{"compound": "tetragonal lutetium niobium oxide (LuNbO4)", "space_group": "P-4m2", "method": "DFT (PBEsol)", "lowest q = 0 optical phonon frequency ν_opt (minus sign if imaginary) [cm^-1]": -175.3}
{"compound": "WMoS4", "space_group": "P-6m2", "system": "at 0.5 GPa", "method": "DFT-LDA", "lowest q = 0 optical phonon frequency ν_opt (minus sign if imaginary) [cm^-1]": 34.52}
{"compound": "BPS4", "space_group": "I222", "system": "+3.6% biaxial strain in the (001) plane", "method": "rev-vdW-DF2", "lowest q = 0 optical phonon frequency ν_opt (minus sign if imaginary) [cm^-1]": 82.92}
{"compound": "hexagonal titanium sulfide (TiS)", "space_group": "P-6m2", "method": "PET-OMAD-S (machine-learned potential)", "lowest q = 0 optical phonon frequency ν_opt (minus sign if imaginary) [cm^-1]": 360.7}